Simulation summary

Compound	Space group	Case	Method	Remark	Result
Mo3N4Ti	#187	-	DFT-PBEsol	-	bulk modulus 354 GPa
Si4GeC3	P-43m	+2% uniaxial strain along [111]	PW91	doubtful	density of states within about 0.2 eV of the Fermi level 0.101 states/eV per atom
ordered Ga0.25Al0.75As0.75Sb0.25	#8	+3% shear strain between [001] and [010]	GFN1-xTB (tight binding)	-	energy relative to the unstrained cell 1.369 meV/atom; shear stress 0.742 GPa
Cl8CoLi6 Suzuki phase	-	-	MACE-MPA-0 (machine-learned potential)	-	energy of formation -1.66 eV/atom
O7ScSi2Y	#12	C2 order with 67% unlike pairs	DFT-HSE06	doubtful: it includes the strain energy of another functional's geometry	energy relative to the C2 order with 100% unlike pairs 0.420 meV/atom
MoSi8VW2	#10	+1% biaxial strain in the (010) plane	DFT-r2SCAN	-	lattice constant a 4.550 Å; lattice constant b 4.494 Å; lattice constant c 7.889 Å; density 7.609 g/cm³; mean distance to the nearest neighbour 2.581 Å; shortest distance from V to its first shell of neighbours 2.584 Å
ZnSnN2	P3m1	-	DFT (LDA)	without LO-TO splitting	top optical phonon 631 cm-1
VRuN2	P-6	on the lattice of TaRuN2	DFT (LDA)	-	calculated band gap 0.00 eV